Simulation summary

We ran DFT (r2SCAN) on P on Si's site next to interstitial C in 4H-SiC (P63mc) (4H polytype, charge -1, C1 but nearly Cs symmetry, local vibrational mode: the 2nd highest of 3, shared by the defect's C and P) and found that its share of the mode's kinetic energy (on the defect's C) is 0.41, its share of the mode's kinetic energy (on a C 1.45 Å from the defect's C) is 0.37, its share of the mode's kinetic energy (on the defect's P) is 0.10 and its angle of the motion from the c axis (for the defect's C) is 49 degrees.
When the Te-O pair (Te_Si–O_i) in Si (elemental silicon) (charge +2, C1 but nearly Cs symmetry, local vibrational mode: the 2nd highest of 2, mostly of atoms other than the defect's O) is calculated with DFT (r2SCAN), the share of the mode's kinetic energy (on a Si 1.63 Å from the defect's O) is 0.48, the share of the mode's kinetic energy (on a Si 1.59 Å from the defect's O) is 0.45 and the share of the mode's kinetic energy (on the defect's O) is 0.04.